Calculations on hexagonal ZnZrO₃ (P6₃mc) with r2SCAN yield a formation energy of -2.76 eV/atom.
Calculations on monoclinic NbO(SeO₃)F (P2₁/c) with r²SCAN+rVV10 yield a density of 4.24 g/cm³, an energy above competing phases of -4 meV/atom and a cohesive energy of 5.21 eV/atom.
Calculations on the monoclinic BiFeMoSbO₇ (112̄) surface (Cc) with r²SCAN+rVV10 (remark: may be polar) yield a surface energy of 0.79 J/m2.
With r2SCAN, we obtain for tetragonal Eu₃Dy₂Si₃ (P4/mmm) (remark: 4f moments left out; the magnetic order is undecided) a largest atomic moment of 6.76 μB, a magnetisation of 0.00 T, a size of the spin polarisation at Fermi level of 0.00 % and a lead of parallel spins over the best other order of -22 meV per magnetic atom.
Calculations on the trigonal Pt₃AlO₂ (101̄0) surface (P3̄m1) with r2SCAN yield a surface energy of 1.68 J/m2.
With PBEsol, we obtain for the tetragonal YFe₂B₂ (103) surface (I4/mmm) a work function of 3.84 eV.
With r2SCAN, we obtain for the tetragonal BaYCu₂O₅ (112) surface (P4/mmm) a surface energy of 1.04 J/m2.
Calculations on tetragonal ordered Mg₀.₅Zn₀.₅Te (I4̄2d) with HSE06 yield a theoretical least direct gap of 2.72 eV.
With r²SCAN+U, we obtain for orthorhombic Fe₄O₅ (Cmcm) a theoretical band gap of 0.96 eV.
Calculations on tetragonal U₃Si (P4₂/mmc) with r2SCAN (remark: the magnetic order is undecided) yield a net magnetic moment of 0.80 μB/atom.
With a photovoltaic cell's simulation (drift-diffusion, with HSE06's gap and AMSET on r²SCAN's bands), we obtain for wurtzite-stannite Cu₂MgSnS₄ a cell efficiency in sunlight of 17.6 %, a fill factor in sunlight of 80 %, a short-circuit current per watt in sunlight of 243 mA/W and an open-circuit voltage in sunlight of 0.90 V.
With r²SCAN+rVV10, we obtain for NiIn2Sb3 (C2/c) a volume of 24.5 Å³/atom.
With r²SCAN+U+rVV10, we obtain for monoclinic AgCoF₅ (C2/c) a formation energy of -1.76 eV/atom.
Calculations on Cu2NbO3 (P6/mmm) with r2SCAN yield a volume of 13.3 Å³/atom.
With r²SCANh, we obtain for monoclinic Ba₂CrMnRu₂H₁₂ (Pc) a theoretical band gap of 1.93 eV.
With the learned potential PET-MAD, at its own relaxed structure and not DFT's, we obtain for monoclinic Cu₂MoO₅ (C2/m) a volume in a learned potential, at its own relaxed structure of 13.27 Å³ per atom, a formation energy in a learned potential, at its own relaxed structures of -1.343 eV per atom and an energy above rivals in a learned potential, at its own relaxed structures of 45 meV per atom.
Calculations on triclinic GeSbBr₈ (P1̄) with r²SCAN+rVV10 yield a density of 4.05 g/cm³, an energy above competing phases of 12 meV/atom and a cohesive energy of 2.46 eV/atom.
With r²SCAN+rVV10, we obtain for monoclinic ZrSnSiO₆ (P2₁/c) a theoretical band gap of 3.95 eV.
Calculations on triclinic GeMoSe₅ (P1) (spin-restricted) with r²SCAN+rVV10 yield a volume of 26.6 Å³/atom.
Calculations on monoclinic CoRhSbAs₃ (P2₁/c) (spin-restricted) with r²SCAN+rVV10 yield a formation energy of -0.38 eV/atom.
Calculations on monoclinic Cr₄Ti₅Si₃O₂₀ (C2) with r²SCAN+U yield a density of 3.83 g/cm³ and an energy above competing phases of 39 meV/atom.
Calculations on Cu2(BO3)(NO3) (C2) with a test of r²SCAN+U's magnetic order (no splitting calculated) (remark: not an altermagnet) yield a mean altermagnetic splitting in HSE06 of 0.000 eV.
Calculations on Ti2GeWN6 (R3) with r2SCAN yield a net magnetic moment of 0.00 μB/atom.
Calculations on tetragonal In₂IrO₆ (P4₂/mnm) with r2SCAN yield a bulk modulus of 188 GPa.